crystal, space group, system, theory, result
tetragonal Ti-Ta-Rh compound Ti2TaRh3 (110) surface, #123, 8.2 Å thin film, PBEsol, E_surf 2.3 J/m²
tantalum cobalt nickel silicide (TaCo2NiSi5), -, "(11-20) thin film, ~8 Å thick, indexed on the ordered crystal's axes", r2SCAN, E_vac − EF 4.8 eV